First-principles data

Mg9Zn3GeSe13 in R3, neutral Zn vacancy by DFT-r2SCAN => vacancy-induced change in total magnetic moment 0.00 μ_B
Ca3Y2SiS4 in C2/m, neutral S vacancy by DFT-r2SCAN => vacancy-induced change in total magnetic moment 1.07 μ_B
triclinic Cr2O2(TeO3) in P-1, neutral vacancy on the tellurium sublattice (V_{Te}) by DFT-r2SCAN => vacancy-induced change in total magnetic moment 0.02 μ_B
rhombohedral Al2Ti8N7 in R-3m, neutral vacancy on the aluminum sublattice (V_{Al}) by DFT-r2SCAN => vacancy-induced change in total magnetic moment 0.00 μ_B
rhombohedral GaAl3O6 in R3, neutral vacancy on the oxygen sublattice (V_{O}) by DFT-r2SCAN => vacancy-induced change in total magnetic moment 0.00 μ_B
Na3Ga3As4O12 in I-43d, neutral Ga vacancy by DFT-r2SCAN => vacancy-induced change in total magnetic moment 3 μ_B
orthorhombic BaCdS2 in Pnma, neutral vacancy on the cadmium sublattice (V_{Cd}) by r²SCAN+rVV10 => vacancy-induced change in total magnetic moment 0.00 μ_B
CePt8 in R32, neutral Pt vacancy by DFT-r2SCAN => vacancy-induced change in total magnetic moment 0.00 μ_B
TiSn7O16 in Immm, neutral O vacancy by DFT-r2SCAN => vacancy-induced change in total magnetic moment 0.00 μ_B
InPaO4 in C2/c, neutral O vacancy by DFT-r2SCAN => vacancy-induced change in total magnetic moment 0.00 μ_B
orthorhombic Si12C11 in C222, neutral vacancy on the silicon sublattice (V_{Si}) by DFT-r2SCAN => vacancy-induced change in total magnetic moment 2 μ_B
monoclinic NiC2O4 in P2_1/c, neutral vacancy on the nickel sublattice (V_{Ni}) by r²SCAN+U => vacancy-induced change in total magnetic moment 2 μ_B
orthorhombic Mg2MnN2 in Ibca, neutral vacancy on the magnesium sublattice (V_{Mg}) by r²SCAN+rVV10 => vacancy-induced change in total magnetic moment 2 μ_B
triclinic WMoO6 in P-1, neutral vacancy on the oxygen sublattice (V_{O}) by DFT-r2SCAN => vacancy-induced change in total magnetic moment 0.00 μ_B
tetragonal Mg6Sb2Te3 in I-4m2, neutral vacancy on the tellurium sublattice (V_{Te}) by r²SCAN+rVV10 => vacancy-induced change in total magnetic moment 0.00 μ_B
hexagonal Ba4CuAsS3 in P6_3/mmc, neutral vacancy on the arsenic sublattice (V_{As}) by DFT-r2SCAN => vacancy-induced change in total magnetic moment 0.00 μ_B
triclinic SrMgMo6S8 in P1, neutral vacancy on the sulfur sublattice (V_{S}) by r²SCAN+rVV10 => vacancy-induced change in total magnetic moment 0.00 μ_B
NiPd11Zn4 in P-42m, neutral Zn vacancy by DFT-r2SCAN => vacancy-induced change in total magnetic moment 0.23 μ_B
tetragonal ZnNiGeO4 in P4_122, neutral vacancy on the oxygen sublattice (V_{O}) by r²SCAN+U => vacancy-induced change in total magnetic moment 0.00 μ_B
monoclinic CsAlSnO4 in P2_1, neutral vacancy on the oxygen sublattice (V_{O}) by DFT-r2SCAN => vacancy-induced change in total magnetic moment 0.00 μ_B
monoclinic Hf4C2N in C2/m, neutral vacancy on the nitrogen sublattice (V_{N}) by DFT-r2SCAN => vacancy-induced change in total magnetic moment 0.00 μ_B
Sc17Co15 in Fm-3m, neutral Sc vacancy by DFT-r2SCAN => vacancy-induced change in total magnetic moment 3.97 μ_B
rhombohedral Ca6Cd2As2S5 in R-3m, neutral vacancy on the arsenic sublattice (V_{As}) by r²SCAN+rVV10 => vacancy-induced change in total magnetic moment 1 μ_B
cubic Ti4CN3 in Pm-3m, neutral vacancy on the nitrogen sublattice (V_{N}) by DFT-r2SCAN => vacancy-induced change in total magnetic moment 0.00 μ_B